hexagonal ordered InSe₀.₅S₀.₅ [P6₃mc], 2D form, layer count 2 | r²SCAN+D3(BJ) (remark: doubtful) | ionization energy: 6.30 eV
tetragonal SnS₂ [I4̄2d], (110)-oriented surface, d_slab = 13.6 Å | MS2 | ionization energy: 6.74 eV; vs experimental value: SnS2 (P-3m1): ionisation energy 6.44 eV (single crystal, 300 K, slight surface contamination, possible band bending, XPS)
GeSe, 2D form, -1% in-plane biaxial strain | PBE (remark: doubtful) | ionization energy: 5.59 eV
trigonal ordered In₀.₅Ga₀.₅Sb [P3m1], (112̄0)-oriented surface, d_slab = 11.1 Å | LDA | ionization energy: 4.73 eV
Ge2Sc2Se5 [P-3m1], sheet, 2 layers | rev-vdW-DF2 | ionization energy: 5.95 eV
HfSeS, 2D form | PBE | ionization energy: 5.83 eV
Janus SnSSe [P3m1], 2D form, layer count 3 | r²SCAN+rVV10 (remark: doubtful) | ionization energy: 6.02 eV
Rb3Bi [P63/mmc], (0001) surface, 5.8 Å film | revPBE+D3(BJ) | ionization energy: 2.03 eV